Simulation summary

When BiO₂Y₂ in I4/mmm is calculated with r²SCAN, the theoretical density is 6.89 g/cm3, the cohesive energy (E_coh) is 6.18 eV atom⁻¹ and the density of states at the Fermi energy is 0.117 per eV per atom.
When Ag₄Zn₃ in I4/mmm is calculated with r²SCAN+rVV10, the theoretical density is 9.57 g/cm3, the energy above the convex hull of competing phases is 19 meV/atom, the cohesive energy (E_coh) is 2.56 eV atom⁻¹ and the density of states at the Fermi energy is 0.26 per eV per atom.
When AlCu₂GaO₄ in P-3m1 is calculated with r²SCAN, the theoretical density is 5.75 g/cm3, the energy above the convex hull of competing phases is 10 meV/atom and the cohesive energy (E_coh) is 5.09 eV atom⁻¹.
We ran r²SCAN+U on B₂GeNi₅O₁₀ in Pnma and found that its theoretical density is 5.46 g/cm3 and its energy above the convex hull of competing phases is -25 meV/atom.
We ran r²SCAN on Ba(OH)₂·3H₂O in Pnma and found that its theoretical density is 2.95 g/cm3, its energy above the convex hull of competing phases is -11 meV/atom and its cohesive energy (E_coh) is 3.88 eV atom⁻¹.
We ran r²SCAN on O₉Sr₄Ta₂ in P-3c1 and found that its theoretical density is 6.21 g/cm3, its energy above the convex hull of competing phases is 42 meV/atom and its cohesive energy (E_coh) is 6.48 eV atom⁻¹.
As measured, OsSbTe (P21/c) has a density of 10.96 g/cm³ (arsenopyrite type, 298 K, X-ray density). We ran r²SCAN+rVV10 on OsSbTe in P2₁/c and found that its theoretical density is 10.88 g/cm3, its energy above the convex hull of competing phases is -15 meV/atom and its cohesive energy (E_coh) is 4.77 eV atom⁻¹.
We ran r²SCAN+rVV10 on HoNaTe₂ in R-3m and found that its theoretical density is 5.99 g/cm3 and its energy above the convex hull of competing phases is -109 meV/atom.
When O₄SnV in Cmmm is calculated with r²SCAN, the theoretical density is 5.92 g/cm3, the energy above the convex hull of competing phases is 43 meV/atom and the cohesive energy (E_coh) is 5.43 eV atom⁻¹.
In experiments on BC4LiN4 (P-43m), the density is 1.228 g/cm³ (cubic, calculated from X-ray cell). We ran GGA-PBEsol on BC₄LiN₄ in P-43m and found that its theoretical density is 1.22 g/cm3 and its energy above the convex hull of competing phases is 487 meV/atom.
When InNd₆Si₂ in Immm is calculated with r²SCAN, the theoretical density is 6.49 g/cm3, the energy above the convex hull of competing phases is -3 meV/atom and the density of states at the Fermi energy is 0.69 per eV per atom.
We ran r²SCANh on Be₇Cd₈Ge₁₆P₃₂Sn in I-4 and found that its theoretical density is 4.15 g/cm3 and its energy above the convex hull of competing phases is 77 meV/atom.